Calculated properties

Q: What does MACE-MPA-0 (machine-learned potential) give for Ga2GeSiO7 (space group Cm)?
A: The lowest zone-centre optic mode frequency (negative when imaginary) is -34.59 1/cm.

Task: estimate the PET-OMat-S (machine-learned potential) result for CaAl₂ (space group Fd3̄m, #227) (at the lattice parameters of BaAl₂).
Answer: lowest zone-centre optic mode frequency (negative when imaginary) 116.6 1/cm

Task: estimate the PET-MAD-S 1.6 (machine-learned potential) result for ZnGeSe2 (space group R-3m).
Answer: lowest zone-centre optic mode frequency (negative when imaginary) -78.06 1/cm

Q: What does GGA-PBEsol give for B2 YZn (space group Pm3̄m, #221) (biaxial ε_∥ = -2%, (111) plane)?
A: The lowest zone-centre optic mode frequency (negative when imaginary) is 139.1 1/cm.

Task: estimate the GGA-PBEsol result for MgZnO₂ (space group C2/m, #12) (+1% strain applied along the [010] axis).
Answer: lowest zone-centre optic mode frequency (negative when imaginary) 122.8 1/cm, mean electronic dielectric constant ε_∞ 4.280 and static refractive index n(0) averaged over directions 2.069

Q: What does PET-MAD-S 1.6 (machine-learned potential) give for wurtzite LiCl (strained +4.5% in shear between [0001] and [112̄0])?
A: The lowest zone-centre optic mode frequency (negative when imaginary) is 66.54 1/cm.

Q: What does GFN1-xTB (tight binding) give for SiSn (space group P6₃mc, #186) (biaxial ε_∥ = +0.5%, (0001) plane)?
A: The lowest zone-centre optic mode frequency (negative when imaginary) is 25.38 1/cm.

Task: estimate the PET-OMAD-S (machine-learned potential) result for WSi3O8 (space group Cmmm).
Answer: lowest zone-centre optic mode frequency (negative when imaginary) 185.6 1/cm